DFT results

CoPtPdNi in #119 / PET-OMat-S (machine-learned potential) (remark: without LO-TO splitting) / maximum zone-center phonon frequency (no LO-TO splitting): 227 cm-1
SrLaIn in #194 / PBEsol (remark: without LO-TO splitting) / maximum zone-center phonon frequency (no LO-TO splitting): 151 cm-1
Au2Sn3 in P63/mmc / PBEsol (remark: without LO-TO splitting) / maximum zone-center phonon frequency (no LO-TO splitting): 138 cm-1
TaWGe2Si2 in #123 / PBEsol (remark: without LO-TO splitting) / maximum zone-center phonon frequency (no LO-TO splitting): 405 cm-1
MgSn2Sb2 in #36 / PBEsol (remark: without LO-TO splitting) / maximum zone-center phonon frequency (no LO-TO splitting): 205 cm-1
MnCoGa in I4mm / PBEsol (remark: without LO-TO splitting) / maximum zone-center phonon frequency (no LO-TO splitting): 275 cm-1
Ni2Al5 in #15 / PBEsol (remark: without LO-TO splitting) / maximum zone-center phonon frequency (no LO-TO splitting): 427 cm-1
Au4Cu4In in #87 / PBEsol (remark: without LO-TO splitting) / maximum zone-center phonon frequency (no LO-TO splitting): 228 cm-1
K2PdNiH6 in P-3m1 / PET-OMat-S (machine-learned potential) (remark: without LO-TO splitting) / maximum zone-center phonon frequency (no LO-TO splitting): 1451 cm-1
AgSn4Se5 in I4/m / PET-OMAD-S (machine-learned potential) (remark: without LO-TO splitting) / maximum zone-center phonon frequency (no LO-TO splitting): 133 cm-1
AuCu3Al2 in #141 / PBEsol (remark: without LO-TO splitting) / maximum zone-center phonon frequency (no LO-TO splitting): 333 cm-1
Sc2Co2Zn in #71 / PET-OMat-S (machine-learned potential) (remark: without LO-TO splitting) / maximum zone-center phonon frequency (no LO-TO splitting): 267 cm-1
RhInBi in #216 / PBEsol (remark: without LO-TO splitting) / maximum zone-center phonon frequency (no LO-TO splitting): 144 cm-1
La3Bi2Se in #164 / PBEsol (remark: without LO-TO splitting) / maximum zone-center phonon frequency (no LO-TO splitting): 151 cm-1
Co8Pt3 in #12 / PBEsol (remark: without LO-TO splitting) / maximum zone-center phonon frequency (no LO-TO splitting): 250 cm-1
YRhPO in P4/nmm / MACE-MPA-0 (machine-learned potential) (remark: without LO-TO splitting) / maximum zone-center phonon frequency (no LO-TO splitting): 446 cm-1